Within r2SCAN, RhGaSn3 (C2/m, no. 12) is found to have a bare conduction-electron plasma energy Ep of 4.60 eV, a smallest principal value of unscreened ħω_p of 4.14 eV, a lowest volume plasmon energy Ep of 14.18 eV, a −ε′/ε″ (633 nm) of 0.04, a solar absorptance αs (opaque) of 35 % and a VLT (10 nm film) of 13 %. Within r²SCAN shifted to the HSE06 gap, Sr2EuV2O8 (R-3m, no. 166) is found to have a calculated absorption threshold measured from the band-gap energy of 0.00 eV, a direct absorption edge (α = 10 μm⁻¹) of 1.79 eV, a direct absorption coefficient at 589 nm of 23 per μm and a limiting efficiency of a 0.5-micrometre-thick solar cell based on the direct absorption spectrum of 22.1 %.